monoclinic ScNb5Ru6 intermetallic (P2/m) | r2SCAN | σ_abs/V for a small spherical nanoparticle in water at λ = 400–700 nm: 7.9 μm²/μm³ | σ_abs/V for a small spherical nanoparticle in water at λ = 700–1350 nm: 4.0 μm²/μm³
hexagonal V3C2As (P63/mmc) | r2SCAN | σ_abs/V for a small spherical nanoparticle in water at λ = 400–700 nm: 16 μm²/μm³ | σ_abs/V for a small spherical nanoparticle in water at λ = 700–1350 nm: 4.1 μm²/μm³